First-principles data

With r2SCAN+U, we obtain for green phase BaHo2CuO5 a mean Ba Bader volume of 22.4 Å^3, a mean Ho Bader volume of 12.5 Å^3, a mean Cu Bader volume of 9.7 Å^3 and a mean O Bader volume of 12.8 Å^3. Calculations on LaHBrF in R-3m with r2SCAN+rVV10 yield a mean La Bader volume of 18.8 Å^3, a mean H Bader volume of 8.9 Å^3, a mean Br Bader volume of 36.1 Å^3 and a mean F Bader volume of 12.3 Å^3.